Simulation summary

Crystal & Space group & Case & Method & Remark & Result \\
\hline
Sr2TiSnO6 & I4/m & +0.8% uniaxial strain along [001] & DFT-PBEsol & - & unit-cell edge length a 5.571 Å; c lattice constant 8.094 Å; ρ 5.787 g/cm^3; average nearest-neighbor distance 2.094 Å; shortest Sn–neighbor distance in the first coordination shell 2.051 Å; longest Sn–neighbour distance in the first coordination sphere 2.072 Å \\
Ge1 S2 Sn1 Te2 & Pm, #6 & at a pressure of 3 GPa & PBE+D3(BJ) & doubtful & unit-cell edge length a 6.012 Å; lattice parameter b 3.628 Å; c lattice constant 6.259 Å; average nearest-neighbor distance 2.623 Å; shortest S–neighbor distance in the first coordination shell 2.398 Å \\
Ni4 Si3 Sn1 V4 & P-43m, #215 & -1.6% [111] uniaxial strain & DFT-PBE & - & unit-cell edge length a 5.575 Å; ρ 6.149 g/cm^3; average nearest-neighbor distance 2.356 Å; shortest V–neighbor distance in the first coordination shell 2.262 Å; longest V–neighbour distance in the first coordination sphere 2.478 Å; average strain perpendicular to the loading direction 0.473 % \\
TiPt2NiSi4 & Pm & -2% uniaxial strain along [010] & DFT-PBE & - & unit-cell edge length a 5.549 Å; lattice parameter b 3.437 Å; c lattice constant 6.170 Å; ρ 8.595 g/cm^3; average nearest-neighbor distance 2.427 Å; shortest Pt–neighbor distance in the first coordination shell 2.428 Å \\